InGaZnO4 with an amorphous structure, O atom (bonded to 1 In and 3 Zn; 2.59 Å from the defect) at an O vacancy (charge 0; the missing O was bonded to 2 In, 1 Ga and 1 Zn; nearest metals In at 2.1 Å, Zn at 2.2 Å, In at 2.3 Å, Ga at 2.4 Å and Zn at 3.3 Å) by DFT (r2SCAN) (remark: such values missed their lab check; a learned potential made the glass) → ¹⁷O NMR quadrupolar coupling parameter C_Q -1.96 MHz, EFG asymmetry parameter η 0.74
a-SiO2 terminated by OH at an areal density of 4.1 nm⁻², band of the antisymmetric C-H stretch of CH3 bonded to N (the lower in wavenumber of 2 such; 4 modes per cell) at the reacting site before the step O-H* + O-Hf(C5H5)(NMe2)2* → (O)2Hf(C5H5)(NMe2)* + HNMe2 (earlier: HfCp(NMe2)3 binds at O-H and loses NMe2 as HNMe2), cell area 1.5 nm² by r2SCAN+rVV10 (remark: such values missed their lab check in r2SCAN+rVV10; one small patch, and a learned potential made the glass) → intensity-weighted average harmonic wavenumber 3012 cm⁻¹, anharmonic vibrational frequency in the Morse approximation 2856 cm⁻¹, harmonic freq. (deuterated, H → D) 2232 cm⁻¹
monoclinic HfO2 in P21/c, interstitial Mo, charge -3, spin 1/2, about C1 symmetry, nucleus: Mo with 4 O at 2.10 to 2.23 Å and 6 Hf at 2.55 to 2.75 Å, part of the defect and with the most spin by DD-PBE0 on HSE06 geometries (remark: not checked against measurements; this charge is never the stable one) → ⁹⁵Mo quadrupolar coupling constant CQ -8.18 MHz
reaction Ru(EtCp)(dmpd)* + O* → Ru(CH3C(CH2)CC(CH2)CH3)(EtCp)* + OH* on Ru(10-11), dmpd: 2,4-dimethylpentadienyl by harmonic transition-state theory on r2SCAN+rVV10//rev-vdW-DF2 (remark: the same calculation in rev-vdW-DF2 missed its lab check on barriers) → log10 k_fwd (s⁻¹ per site, unit coverages) at 200 °C -4.3, log10 k_fwd (s⁻¹ per site, unit coverages) at 300 °C -1.2, log10 k_fwd (s⁻¹ per site, unit coverages) at 400 °C 1.0, log10 of the backward rate constant in site⁻¹ s⁻¹ at 300 °C and unit coverages -25.7